First-principles data

At the PET-MAD-S 1.6+D3(BJ) (machine-learned potential) level, monoclinic ZrPt2Se6 (No. 12) (+2.4% biaxial strain in the (001) plane, other dimensions held) shows an energy relative to the unstrained cell of 7.859 meV/atom and a mean in-plane stress, positive in tension of 2.207 GPa. At the r²SCAN level, monoclinic LaSc3As4Se4 (No. 6) (+1.5% biaxial strain in the (010) plane) shows an energy relative to the unstrained cell of 3.617 meV/atom and a mean in-plane stress, positive in tension of 1.801 GPa. According to LDA, trigonal SbS (No. 164) (+1% biaxial strain in the (0001) plane) has an energy relative to the unstrained cell of 1.472 meV/atom and a mean in-plane stress, positive in tension of 0.949 GPa. According to r2SCAN+D3(BJ), orthorhombic GeAsSe (No. 52) (+1.5% biaxial strain in the (001) plane) has an energy relative to the unstrained cell of 3.308 meV/atom and a mean in-plane stress, positive in tension of 1.391 GPa. According to GGA-PBEsol, orthorhombic Ba2CdS3 (No. 62) (+5.4% shear strain between [100] and [001]) has an energy relative to the unstrained cell of 6.269 meV/atom and a shear stress of 1.347 GPa. At the SevenNet-l3i5 (machine-learned potential) level, orthorhombic CoPd (No. 51) (-3% biaxial strain in the (001) plane) shows an energy relative to the unstrained cell of 18.08 meV/atom and a mean in-plane stress, positive in tension of -7.141 GPa. At the GFN1-xTB (tight binding) level, tetragonal Ir8Ge (No. 139) (+3% biaxial strain in the (110) plane) shows an energy relative to the unstrained cell of 14.27 meV/atom and a mean in-plane stress, positive in tension of 5.116 GPa. According to GGA-PBEsol, tetragonal NaAgZnSnS4 (No. 82) (+2% biaxial strain in the (100) plane) has an energy relative to the unstrained cell of 2.347 meV/atom and a mean in-plane stress, positive in tension of 0.832 GPa. According to PET-OMat-S (machine-learned potential), monoclinic Mn2TiS4 (No. 8) (+1.6% biaxial strain in the (001) plane, other dimensions held) has an energy relative to the unstrained cell of 2.145 meV/atom and a mean in-plane stress, positive in tension of 1.327 GPa. At the r²SCAN level, rhombohedral CsLaSTe (No. 160) (-3.6% biaxial strain in the (0001) plane, other dimensions held) shows an energy relative to the unstrained cell of 26.03 meV/atom and a mean in-plane stress, positive in tension of -3.213 GPa. According to MACE-MPA-0 (machine-learned potential), La2LuNiAl3Ge2 (Amm2) (+1% uniaxial strain along [010]) has an energy relative to the unstrained cell of 0.266 meV/atom and a uniaxial stress, positive in tension of 0.400 GPa. At the CHGNet 0.3.0+D3(BJ) (machine-learned potential) level, BeTe (F-43m) (+0.8% biaxial strain in the (111) plane) shows an energy relative to the unstrained cell of 1.451 meV/atom and a mean in-plane stress, positive in tension of 1.198 GPa.